First-principles data

Q: What does PET-OMat-S (machine-learned potential) give for SrRhZn (Pnma)?
A: The polycrystalline shear modulus in the Voigt-Reuss-Hill approximation is 27.41 GPa, the Young's modulus E in the Hill approximation is 71.71 GPa, the polycrystalline Poisson's ratio ν (Hill average) is 0.308, the vL (polycrystal) is 3.892 km/s, the isotropic aggregate VS is 2.049 km/s and the ΘD (elastic) is 244.6 K.

Task: estimate the r2SCAN meta-GGA result for Ga2Al2PSbAs2 (Pm).
Answer: polycrystalline shear modulus in the Voigt-Reuss-Hill approximation 44.12 GPa, Young's modulus E in the Hill approximation 109.8 GPa, ΔH_mix relative to Ga₂Al₂PAs₃ (Pmm2) and Ga₂Al₂PSb₃ (Pmm2) 19.80 meV per atom, polycrystalline Poisson's ratio ν (Hill average) 0.244, empirical-model Hv 6.662 GPa and vL (polycrystal) 5.470 km/s

Task: estimate the SevenNet-0 (machine-learned potential) result for Sr5CaSSe3Te2 (Cm).
Answer: polycrystalline shear modulus in the Voigt-Reuss-Hill approximation 19.56 GPa, Young's modulus E in the Hill approximation 49.99 GPa, maximum zone-centre vibrational frequency of the computational cell 194.1 cm-1, ΔH_mix relative to Ca₆SSe₃Te₂ (C2/m) and Sr₆SSe₃Te₂ (C2/m) 10.75 meV per atom, polycrystalline Poisson's ratio ν (Hill average) 0.278 and vL (polycrystal) 3.848 km/s

Task: estimate the GGA-PBEsol result for Rh₂ZnPdBi₈ (I4/mmm).
Answer: polycrystalline shear modulus in the Voigt-Reuss-Hill approximation 25.33 GPa, Young's modulus E in the Hill approximation 68.92 GPa, maximum zone-centre vibrational frequency of the computational cell 131.7 cm-1, polycrystalline Poisson's ratio ν (Hill average) 0.360, vL (polycrystal) 3.225 km/s and isotropic aggregate VS 1.507 km/s

Q: What does PET-OMat-S (machine-learned potential) give for FeBi₂ (I4/mcm)?
A: The polycrystalline shear modulus in the Voigt-Reuss-Hill approximation is 17.22 GPa, the Young's modulus E in the Hill approximation is 47.68 GPa, the elastic stiffness constant C11 is 85.93 GPa, the elastic stiffness constant C12 is 53.10 GPa, the elastic stiffness constant C13 is 58.72 GPa and the elastic stiffness constant C33 is 113.2 GPa.

Task: estimate the GAM result for RbNaMg₂Bi₂ (P4mm).
Answer: polycrystalline shear modulus in the Voigt-Reuss-Hill approximation 6.02 GPa, Young's modulus E in the Hill approximation 15.82 GPa, elastic stiffness constant C11 38.56 GPa, elastic stiffness constant C12 5.70 GPa, elastic stiffness constant C13 6.74 GPa and elastic stiffness constant C33 18.69 GPa

Q: What does PET-MAD-S 1.6 (machine-learned potential) give for Cs₂BiF₆ (P-3m1)?
A: The polycrystalline shear modulus in the Voigt-Reuss-Hill approximation is 12.51 GPa, the Young's modulus E in the Hill approximation is 31.64 GPa, the elastic stiffness constant C11 is 39.55 GPa, the elastic stiffness constant C12 is 15.37 GPa, the elastic stiffness constant C13 is 15.24 GPa and the elastic stiffness constant C33 is 31.65 GPa.

Task: estimate the Stillinger-Weber (force field) result for Cd₂Hg₂STe₃ (R3m).
Answer: polycrystalline shear modulus in the Voigt-Reuss-Hill approximation 19.12 GPa, Young's modulus E in the Hill approximation 50.54 GPa, elastic stiffness constant C11 76.07 GPa, elastic stiffness constant C12 35.70 GPa, elastic stiffness constant C13 31.31 GPa and elastic stiffness constant C33 77.04 GPa

Q: What does PET-OMat-S (machine-learned potential) give for Mg₃PdAu (Cmcm)?
A: The polycrystalline shear modulus in the Voigt-Reuss-Hill approximation is 27.75 GPa, the Young's modulus E in the Hill approximation is 73.24 GPa, the polycrystalline Poisson's ratio ν (Hill average) is 0.320, the vL (polycrystal) is 3.872 km/s, the isotropic aggregate VS is 1.993 km/s and the ΘD (elastic) is 254.1 K.

Task: estimate the GGA-PBEsol result for Ru₈SiGe₇ (R3).
Answer: polycrystalline shear modulus in the Voigt-Reuss-Hill approximation 91.36 GPa, Young's modulus E in the Hill approximation 237.9 GPa, maximum zone-centre vibrational frequency of the computational cell 408.8 cm-1, ΔH_mix relative to RuSi (P213) and RuGe (P213) 5.174 meV per atom, polycrystalline Poisson's ratio ν (Hill average) 0.302 and vL (polycrystal) 5.670 km/s

Q: What does PET-OMat-S (machine-learned potential) give for Ni3Fe4Cu (Cmmm)?
A: The polycrystalline shear modulus in the Voigt-Reuss-Hill approximation is 78.66 GPa, the Young's modulus E in the Hill approximation is 204.6 GPa, the maximum zone-centre vibrational frequency of the computational cell is 279.8 cm-1, the ΔH_mix relative to Ni₃Cu₅ (Cmmm) and Ni₃Fe₅ (Cmmm) is -12.37 meV per atom, the polycrystalline Poisson's ratio ν (Hill average) is 0.300 and the vL (polycrystal) is 5.704 km/s.

Q: What does PET-OMat-S (machine-learned potential) give for Pt₄Au (C2/m)?
A: The polycrystalline shear modulus in the Voigt-Reuss-Hill approximation is 39.15 GPa, the Young's modulus E in the Hill approximation is 110.9 GPa, the polycrystalline Poisson's ratio ν (Hill average) is 0.416, the vL (polycrystal) is 3.660 km/s, the isotropic aggregate VS is 1.389 km/s and the ΘD (elastic) is 186.2 K.

Task: estimate the PET-MAD-S 1.6 (machine-learned potential) result for Cu2CdGeSe2Te2 (Fmm2).
Answer: polycrystalline shear modulus in the Voigt-Reuss-Hill approximation 20.38 GPa, Young's modulus E in the Hill approximation 54.31 GPa and polycrystalline Poisson's ratio ν (Hill average) 0.333

Task: estimate the MACE-MPA-0 (machine-learned potential) result for TiCo₂NiSi₂ (Pmn2₁).
Answer: polycrystalline shear modulus in the Voigt-Reuss-Hill approximation 71.72 GPa, Young's modulus E in the Hill approximation 190.1 GPa, polycrystalline Poisson's ratio ν (Hill average) 0.325, vL (polycrystal) 6.553 km/s, isotropic aggregate VS 3.334 km/s and ΘD (elastic) 485.4 K

Q: What does PET-OMat-S (machine-learned potential) give for Ge2BiSbTe6 (Cm)?
A: The polycrystalline shear modulus in the Voigt-Reuss-Hill approximation is 16.44 GPa, the Young's modulus E in the Hill approximation is 41.63 GPa, the maximum zone-centre vibrational frequency of the computational cell is 144.9 cm-1, the ΔH_mix relative to GeBiTe₃ (C2/m) and GeSbTe₃ (C2/m) is 1.121 meV per atom, the polycrystalline Poisson's ratio ν (Hill average) is 0.266 and the vL (polycrystal) is 2.825 km/s.

Q: What does MACE-MPA-0 (machine-learned potential) give for Ag3Cu2 (I4/mmm)?
A: The polycrystalline shear modulus in the Voigt-Reuss-Hill approximation is 28.37 GPa, the Young's modulus E in the Hill approximation is 77.37 GPa, the elastic stiffness constant C11 is 131.3 GPa, the elastic stiffness constant C12 is 62.07 GPa, the elastic stiffness constant C13 is 89.44 GPa and the elastic stiffness constant C33 is 105.5 GPa.

Task: estimate the SevenNet-0+D3(BJ) (machine-learned potential) result for K₃Ag₃Sb₂ (R-3m).
Answer: polycrystalline shear modulus in the Voigt-Reuss-Hill approximation 8.59 GPa, Young's modulus E in the Hill approximation 22.91 GPa, elastic stiffness constant C11 37.77 GPa, elastic stiffness constant C12 15.74 GPa, elastic stiffness constant C13 15.07 GPa and elastic stiffness constant C33 39.76 GPa

Task: estimate the PET-OMat-S (machine-learned potential) result for Cu₂Al₂Se₂TeS (P1).
Answer: polycrystalline shear modulus in the Voigt-Reuss-Hill approximation 27.42 GPa, Young's modulus E in the Hill approximation 71.79 GPa, maximum zone-centre vibrational frequency of the computational cell 379.2 cm-1, ΔH_mix relative to CuAlSeTe (Cc) and CuAlSeS (Cc) 16.60 meV per atom, polycrystalline Poisson's ratio ν (Hill average) 0.309 and vL (polycrystal) 4.650 km/s

Q: What does PET-OMat-S+D3(BJ) (machine-learned potential) give for BeHgZnTe3 (Imm2)?
A: The polycrystalline shear modulus in the Voigt-Reuss-Hill approximation is 21.91 GPa, the Young's modulus E in the Hill approximation is 57.26 GPa, the polycrystalline Poisson's ratio ν (Hill average) is 0.307, the vL (polycrystal) is 3.477 km/s, the isotropic aggregate VS is 1.835 km/s and the ΘD (elastic) is 201.2 K.

Task: estimate the MACE-MPA-0 (machine-learned potential) result for Ti₃Nb₃Pt₂ (R32).
Answer: polycrystalline shear modulus in the Voigt-Reuss-Hill approximation 73.53 GPa, Young's modulus E in the Hill approximation 197.1 GPa, elastic stiffness constant C11 302.8 GPa, elastic stiffness constant C12 157.4 GPa, elastic stiffness constant C13 156.0 GPa and elastic stiffness constant C33 303.0 GPa

Q: What does GGA-PBEsol give for YHOSe (P2₁/m)?
A: The polycrystalline shear modulus in the Voigt-Reuss-Hill approximation is 26.99 GPa, the Young's modulus E in the Hill approximation is 71.30 GPa, the polycrystalline Poisson's ratio ν (Hill average) is 0.321, the vL (polycrystal) is 4.653 km/s and the isotropic aggregate VS is 2.390 km/s.

Q: What does PET-OMAD-S (machine-learned potential) give for YSc₄ (I4/mmm)?
A: The polycrystalline shear modulus in the Voigt-Reuss-Hill approximation is 25.09 GPa, the Young's modulus E in the Hill approximation is 63.91 GPa, the elastic stiffness constant C11 is 84.22 GPa, the elastic stiffness constant C12 is 20.74 GPa, the elastic stiffness constant C13 is 35.86 GPa and the elastic stiffness constant C33 is 69.75 GPa.

Q: What does GGA-PBEsol give for Zn₂WMoN₄ (P-6m2)?
A: The polycrystalline shear modulus in the Voigt-Reuss-Hill approximation is 115.6 GPa, the Young's modulus E in the Hill approximation is 305.0 GPa, the elastic stiffness constant C11 is 551.1 GPa, the elastic stiffness constant C12 is 204.3 GPa and the elastic stiffness constant C13 is 137.6 GPa.

Q: What does PET-OMat-S (machine-learned potential) give for Ba₂Ge₆Te₇Se (Cm)?
A: The polycrystalline shear modulus in the Voigt-Reuss-Hill approximation is 9.83 GPa, the Young's modulus E in the Hill approximation is 25.56 GPa, the maximum zone-centre vibrational frequency of the computational cell is 181.2 cm-1, the polycrystalline Poisson's ratio ν (Hill average) is 0.300, the vL (polycrystal) is 2.535 km/s and the isotropic aggregate VS is 1.355 km/s.

Q: What does PET-MAD-S 1.6 (machine-learned potential) give for TaPt₄Zn₃ (P4/mmm)?
A: The polycrystalline shear modulus in the Voigt-Reuss-Hill approximation is 67.52 GPa, the Young's modulus E in the Hill approximation is 179.6 GPa, the elastic stiffness constant C11 is 262.2 GPa, the elastic stiffness constant C12 is 116.0 GPa, the elastic stiffness constant C13 is 157.4 GPa and the elastic stiffness constant C33 is 201.6 GPa.

Task: estimate the MACE-MPA-0+D3(BJ) (machine-learned potential) result for Ba₂Sr₂PBr₅ (Immm).
Answer: polycrystalline shear modulus in the Voigt-Reuss-Hill approximation 15.06 GPa, Young's modulus E in the Hill approximation 38.63 GPa, maximum zone-centre vibrational frequency of the computational cell 214.7 cm-1, polycrystalline Poisson's ratio ν (Hill average) 0.283, vL (polycrystal) 3.449 km/s and isotropic aggregate VS 1.898 km/s

Task: estimate the PET-OMat-S (machine-learned potential) result for Ta₃Fe₇CoSn (R3m).
Answer: polycrystalline shear modulus in the Voigt-Reuss-Hill approximation 69.72 GPa, Young's modulus E in the Hill approximation 178.5 GPa, elastic stiffness constant C11 232.3 GPa, elastic stiffness constant C12 80.39 GPa, elastic stiffness constant C13 85.93 GPa and elastic stiffness constant C33 250.0 GPa

Task: estimate the rVV10 result for MnS₂O₆F₂ (P-3).
Answer: polycrystalline shear modulus in the Voigt-Reuss-Hill approximation 12.97 GPa, Young's modulus E in the Hill approximation 32.16 GPa, elastic stiffness constant C11 43.58 GPa, elastic stiffness constant C12 5.85 GPa, elastic stiffness constant C13 15.49 GPa and elastic stiffness constant C33 26.15 GPa

Task: estimate the PET-OMat-S (machine-learned potential) result for Mg₄Ag₂InGaS₈ (Amm2).
Answer: polycrystalline shear modulus in the Voigt-Reuss-Hill approximation 18.42 GPa, Young's modulus E in the Hill approximation 49.63 GPa, maximum zone-centre vibrational frequency of the computational cell 347.7 cm-1, ΔH_mix relative to Mg₂AgInS₄ (I-42m) and Mg₂AgGaS₄ (I-42m) 3.306 meV per atom, polycrystalline Poisson's ratio ν (Hill average) 0.347 and vL (polycrystal) 4.846 km/s

Q: What does PET-OMAD-S+D3(BJ) (machine-learned potential) give for KBiSSe (R3m)?
A: The polycrystalline shear modulus in the Voigt-Reuss-Hill approximation is 24.55 GPa, the Young's modulus E in the Hill approximation is 61.56 GPa, the elastic stiffness constant C11 is 78.69 GPa, the elastic stiffness constant C12 is 22.03 GPa, the elastic stiffness constant C13 is 28.25 GPa and the elastic stiffness constant C33 is 61.89 GPa.

Task: estimate the PET-MAD-S 1.6 (machine-learned potential) result for In₆NSb₃As₂ (Cm).
Answer: polycrystalline shear modulus in the Voigt-Reuss-Hill approximation 22.30 GPa, Young's modulus E in the Hill approximation 58.68 GPa, maximum zone-centre vibrational frequency of the computational cell 467.9 cm-1, polycrystalline Poisson's ratio ν (Hill average) 0.316, vL (polycrystal) 3.755 km/s and isotropic aggregate VS 1.949 km/s

Q: What does PET-MAD-S 1.6 (machine-learned potential) give for MgBe₃Po₄ (P-43m)?
A: The polycrystalline shear modulus in the Voigt-Reuss-Hill approximation is 22.01 GPa, the Young's modulus E in the Hill approximation is 56.13 GPa, the maximum zone-centre vibrational frequency of the computational cell is 422.6 cm-1, the ΔH_mix relative to BePo (F-43m) and MgPo (F-43m) is 57.41 meV per atom, the polycrystalline Poisson's ratio ν (Hill average) is 0.275 and the vL (polycrystal) is 3.276 km/s.